Simulation summary

compound, system, functional, remark, "⟨ICOHP⟩ of intact Mo–Mo back bonds, before modification, surface Mo sites taking up 1 added H [eV]", "back-bond strength as mean ICOHP after modification, intact Mo–Mo bonds of surface Mo bonded to 1 added H [eV]"
clean Mo(110) surface after uptake of 3.6 H atoms/nm², in-plane supercell area: 0.84 nm2, r2SCAN+rVV10, from a provisional projection, -2.27, -2.18